| Crystal | Symmetry | Theory | Result |
|---|---|---|---|
| NbCu3 | Pm-3m | PBEsol | formation energy per atom 0.36 eV atom⁻¹ |
| dyscrasite (Ag3Sb) | No. 25 | r2SCAN | average DOS within approximately ±0.2 eV of the Fermi level 0.265 states/eV per atom; ⟨v_F⟩ 9.343 10⁵ m/s |